{"formula": "Ru3IrO8", "sg": "C2/m", "case": "+1.5% biaxial strain in the (001) plane", "xc": "r²SCAN", "lattice parameter a [Å]": 9.106, "lattice parameter b [Å]": 6.361, "cell length c [Å]": 4.386, "D_calc [g/cm^3]": 8.149, "average nearest-neighbor distance [Å]": 1.945, "minimum distance from Ru to its nearest neighbors [Å]": 1.938}